Calculated properties

According to r2SCAN meta-GGA, FeB-type lanthanum monosilicide [#62] has a density of states at the Fermi level of 0.70 per eV per atom. According to HSE06+SOC, hole transport in Sr<sub>6</sub>TiO<sub>8</sub> [#225] has a S (900 K, doping 1e+18 cm⁻³) of 855 uV/K, a S (900 K, doping 1e+19 cm⁻³) of 656 uV/K, a S (900 K, doping 1e+20 cm⁻³) of 458 uV/K and a S (900 K, doping 1e+21 cm⁻³) of 260 uV/K. At the r2SCAN+rVV10 with HSE06 band edges level, Ca<sub>3</sub>VN<sub>3</sub>(100)/Sr<sub>3</sub>BiN(100) (remark: this method missed its lab check) shows a VBM of Ca<sub>3</sub>VN<sub>3</sub> relative to Sr<sub>3</sub>BiN of -0.51 eV. At the HSE06+SOC level, hole transport in Ba<sub>9</sub>Ge<sub>4</sub>O [#87] shows a S (900 K, doping 1e+19 cm⁻³) of -97 uV/K. According to r2SCAN+rVV10, BaSrAu [#107] has a density of states at the Fermi level of 0.72 per eV per atom. At the r2SCAN meta-GGA level, MgGa<sub>2</sub>V<sub>3</sub>O<sub>8</sub> [#5] shows a Ga–O nearest-neighbor distance of 1.84 angstrom, a V–O nearest-neighbor distance of 2.01 angstrom and a Mg–O nearest-neighbor distance of 2.04 angstrom. At the r2SCAN+SOC level, MgTi<sub>2</sub>Ni<sub>3</sub> [#123] shows a MAE per unit volume of -0.034 MJ/m³ and a MCA energy of -0.018 meV per magnetic atom. According to r2SCAN meta-GGA, Bi<sub>3</sub>TiSbO<sub>9</sub> [#4] has an electron-polaron mass m<sub>pol</sub> of 6.5 m0. At the r2SCAN meta-GGA level, Cs<sub>4</sub>SrHg<sub>3</sub>F<sub>12</sub> [#229] shows a Hg quadrupolar asymmetry parameter η<sub>Q</sub> of 0.00, a magnitude of C<sub>Q</sub>(Hg) of 52.3 MHz and a highest ν<sub>NQR</sub>(Hg) of 26.1 MHz. At the r2SCAN meta-GGA level, NiRhPt [#63] shows a principal component of the electric field gradient at the nickel site of -0.39 ×10²¹ V/m², a Ni quadrupolar asymmetry parameter η<sub>Q</sub> of 0.97, a magnitude of C<sub>Q</sub>(Ni) of 1.53 MHz, a highest ν<sub>NQR</sub>(Ni) of 0.874 MHz, a principal component of the electric field gradient at the rhodium site of -0.29 ×10²¹ V/m² and a Rh quadrupolar asymmetry parameter η<sub>Q</sub> of 0.79. According to r2SCAN+rVV10, YSnSe [#139] has a daylight transmittance of a 10 nm film of 46 %. According to r2SCAN meta-GGA, Pd<sub>2</sub>Pt<sub>5</sub>Al [#55] has a Pd quadrupolar asymmetry parameter η<sub>Q</sub> of 0.51.